When conduction electrons in antiperovskite Sm3TlC is calculated with r2SCAN+SOC (remark: The undoped crystal's own electrons and holes change the coefficient by 10 μV/K or more up to 10²⁰ per cm³ at 300 K, up to 10²¹ at 600 K and up to 10²¹ at 900 K, and the second set's often at heavier doping and lower temperature too. Those values, of which some even have their sign reversed, hang on the overlap, and on giving electrons and holes the same relaxation time. r2SCAN can close a real gap. In the DFT code and without spin-orbit coupling, HSE06 gives these bands no gap), the max. power factor/τ (T = 300 K) is 9.7 ×10¹⁰ W/(m K² s), the max. power factor/τ (T = 600 K) is 18 ×10¹⁰ W/(m K² s) and the max. power factor/τ (T = 900 K) is 17 ×10¹⁰ W/(m K² s).
We ran r2SCAN+SOC on holes in β-GaO(OH) in Pmn21 and found that its max. power factor/τ (T = 300 K) is 19 ×10¹⁰ W/(m K² s), its max. power factor/τ (T = 600 K) is 38 ×10¹⁰ W/(m K² s) and its max. power factor/τ (T = 900 K) is 54 ×10¹⁰ W/(m K² s).
When conduction electrons in YHfSbO6 in P-31c is calculated with HSE06+SOC, the max. power factor/τ (T = 300 K) is 13 ×10¹⁰ W/(m K² s), the max. power factor/τ (T = 600 K) is 29 ×10¹⁰ W/(m K² s) and the max. power factor/τ (T = 900 K) is 40 ×10¹⁰ W/(m K² s).
When holes in Ca(SCN)2·2H2O in Pnma is calculated with r2SCAN+SOC, the max. power factor/τ (T = 300 K) is 20 ×10¹⁰ W/(m K² s), the max. power factor/τ (T = 600 K) is 35 ×10¹⁰ W/(m K² s) and the max. power factor/τ (T = 900 K) is 44 ×10¹⁰ W/(m K² s).
When electrons in Cs2GeF6 in Fm-3m is calculated with HSE06+SOC, the max. power factor/τ (T = 300 K) is 3.1 ×10¹⁰ W/(m K² s), the max. power factor/τ (T = 600 K) is 8.6 ×10¹⁰ W/(m K² s) and the max. power factor/τ (T = 900 K) is 15 ×10¹⁰ W/(m K² s).
We ran r2SCAN+SOC on conduction electrons in hafnium zirconium palladium antimonide (Hf2ZrPd4Sb4) in I-42m (remark: The undoped crystal's own electrons and holes change the coefficient by 10 μV/K or more up to 10¹⁹ per cm³ at 900 K, and the second set's often at heavier doping and lower temperature too. Those values hang on the gap, and on giving electrons and holes the same relaxation time. HSE06 gives these bands a gap of 0.93 eV) and found that its maximum S²σ/τ at room temperature for abs(S) ≥ 100 μV/K is 18 ×10¹⁰ W/(m K² s).
We ran HSE06+SOC on electrons in InAlS3 in Cmc21 and found that its max. power factor/τ (T = 300 K) is 6.3 ×10¹⁰ W/(m K² s), its max. power factor/τ (T = 600 K) is 17 ×10¹⁰ W/(m K² s) and its max. power factor/τ (T = 900 K) is 34 ×10¹⁰ W/(m K² s).
When conduction electrons in magnesium gallium sulfide (Mg2Ga2S5) in P-3m1 is calculated with HSE06+SOC, the maximum S²σ/τ at room temperature for abs(S) ≥ 100 μV/K is 2.2 ×10¹⁰ W/(m K² s) and the maximum S²σ/τ at 600 K for abs(S) ≥ 100 μV/K is 6.1 ×10¹⁰ W/(m K² s).
When conduction electrons in cesium aluminum molybdenum oxide (CsAlMo2O8) in P-3m1 is calculated with r2SCAN+SOC (remark: The electrons are so heavy that they may hop rather than move in bands, which the calculation assumes), the max. power factor/τ (T = 300 K) is 14 ×10¹⁰ W/(m K² s), the max. power factor/τ (T = 600 K) is 17 ×10¹⁰ W/(m K² s) and the max. power factor/τ (T = 900 K) is 15 ×10¹⁰ W/(m K² s).
When conduction electrons in ZnInPS in R3m is calculated with HSE06+SOC, the max. power factor/τ (T = 300 K) is 1.6 ×10¹⁰ W/(m K² s), the max. power factor/τ (T = 600 K) is 4.4 ×10¹⁰ W/(m K² s) and the max. power factor/τ (T = 900 K) is 7.9 ×10¹⁰ W/(m K² s).
When holes in MgZnSnF6 in P312 is calculated with r2SCAN+SOC, the max. power factor/τ (T = 300 K) is 8.8 ×10¹⁰ W/(m K² s), the max. power factor/τ (T = 600 K) is 25 ×10¹⁰ W/(m K² s) and the max. power factor/τ (T = 900 K) is 38 ×10¹⁰ W/(m K² s).
We ran HSE06+SOC on conduction electrons in calcium hafnium oxide (Ca2Hf3O8) in C2/m and found that its maximum S²σ/τ at room temperature for abs(S) ≥ 100 μV/K is 5.0 ×10¹⁰ W/(m K² s) and its maximum S²σ/τ at 600 K for abs(S) ≥ 100 μV/K is 20 ×10¹⁰ W/(m K² s).